Calculated properties

Task: estimate the HSE06+D3(BJ) result for an ultrathin sheet of Ge3AsP2 (No. 12) (2 ML).
Answer: calculated VBM–CBM gap 1.7 eV

Q: What does r²SCAN give for HfMnIr2Co2Al2 (P-4m2)?
A: The density of states N(E) averaged over approximately EF ± 0.4 eV is 0.235 states/eV per atom, the degree of spin polarisation around EF is 50.93 % and the highest spin magnetic moment among all atomic sites is 3.410 Bohr magnetons.

Q: What does r²SCAN give for the (010) face of Hf2NbVN4 (No. 8) (film 6.2 angstroms in thickness)?
A: The average nearest-neighbour interatomic distance is 2.024 Å, the film thickness t from the outermost nuclear positions is 4.834 Å and the minimum atomic pair distance r_min is 1.851 Å.

Q: What does GGA-PBEsol give for the (010) face of ordered Hf0.5Ti0.5Si0.5Ge0.5 (No. 11) (film 3.7 angstroms in thickness)?
A: The surface energy σ is 2.0 J m⁻².

Q: What does r²SCAN give for ordered Ge0.25Si0.75 (No. 25)?
A: The lattice parameter a is 3.866 Å, the unit-cell parameter b is 6.393 Å and the unit-cell parameter c is 6.696 Å.

Q: What does r²SCAN give for Ni5Au (No. 65) (remark: doubtful)?
A: The cell volume per atom is 12 A^3/atom.

Q: What does SCAN+rVV10 give for neutral Nb_Cu in NbIrCu4 (No. 216) (pure-element reservoirs, 24-atom supercell) (remark: doubtful: it includes the strain energy of another functional's geometry)?
A: The formation enthalpy is 1.4 eV.

Task: estimate the HSE result for the (100) face of Ti2MoGe2 (No. 127) (film 13.2 angstroms in thickness).
Answer: density of states N(E) averaged over approximately EF ± 0.2 eV 0.537 states/eV per atom

Task: estimate the BEEF-vdW result for the (001) surface of Ag4Zn2Ga5 (C2/m) (6.3 Å film) (remark: doubtful).
Answer: density of states N(E) averaged over approximately EF ± 0.2 eV 0.387 states/eV per atom

Task: estimate the rev-vdW-DF2 result for ordered Al0.5In0.5B4P3Sb2 (No. 6).
Answer: formation energy per atom 0.1 eV atom⁻¹

Q: What does r²SCAN give for Ba3SnN (No. 221)?
A: The lattice parameter a is 5.534 Å.

Q: What does HSE06+D3(BJ) give for Sn_S in 2H-tungsten disulfide (1 out of 16)?
A: The calculated largest energy gap near the Fermi level is 0.522 eV and the calculated energy separation between the highest filled and lowest empty states is 0.000 eV.
Measurements on undoped WS2 (P63/mmc) find a band gap of 1.32 eV (indirect, bulk).

Q: What does r²SCAN give for the (100) face of beta-silver gallium oxide (film 8.2 angstroms in thickness)?
A: The average nearest-neighbour interatomic distance is 1.902 Å, the film thickness t from the outermost nuclear positions is 6.997 Å and the minimum atomic pair distance r_min is 1.773 Å.

Task: estimate the PBEsol+DMFT result for the (100) surface of NiTe (I4/m) (4.5 Å film).
Answer: largest lasting magnetic moment of any d shell in the paramagnetic regime 0.316 Bohr magnetons, largest instantaneous d-shell magnetic moment 1.012 Bohr magnetons and mass enhancement factor 1.657

Task: estimate the PBEsol+DMFT result for rubidium manganese trichloride (RbMnCl3) (No. 127) (remark: not the ground state).
Answer: largest lasting magnetic moment of any d shell in the paramagnetic regime 4.855 Bohr magnetons and largest instantaneous d-shell magnetic moment 4.869 Bohr magnetons

Q: What does r²SCAN give for Hf_Sb (6-fold site) in Sb4Te3 (No. 166) (1 out of 16)?
A: The substitution energy E_sub is -1.6 eV.

Task: estimate the LDA result for Cl_S (site 2 of 3) in ordered CdS0.6Te0.4 (No. 160) (1 out of 12) (remark: doubtful: it includes the strain energy of another functional's geometry).
Answer: substitution energy E_sub 0.2 eV

Task: estimate the HSE result for a (100) slab of Pd8Au3 (~8 Å thick ({510} of the parent cubic lattice), outermost Pd replaced by Ni) (remark: doubtful).
Answer: electron work function 4.8 eV

Task: estimate the WC result for the (001) face of La2Au (No. 62) (film 18.8 angstroms in thickness).
Answer: density of states N(E) averaged over approximately EF ± 0.2 eV 1.086 states/eV per atom

Task: estimate the optB88-vdW result for the (11-20) surface of Co4Pt2Cu (R-3m) (3.9 Å film).
Answer: net magnetization 1.2 μB/atom

Q: What does GGA-PBEsol give for ordered Sn0.5Ge1.5SiN4 (No. 12)?
A: The lattice parameter a is 10.01 Å, the unit-cell parameter b is 5.780 Å and the unit-cell parameter c is 5.844 Å.

Q: What does r²SCAN give for the (101) face of FeCo2Al3 (No. 123) (film 10.7 angstroms in thickness)?
A: The electron work function is 4.3 eV.

Task: estimate the BEEF-vdW result for Cd_Al (next to 2 As and 2 Sb) in ordered Ga0.25Al0.75As0.75Sb0.25 (No. 38) (1 out of 12).
Answer: calculated energy separation between the highest filled and lowest empty states 0.000 eV

Task: estimate the r²SCAN result for BaMg2S3 (No. 71).
Answer: cell volume per atom 23 A^3/atom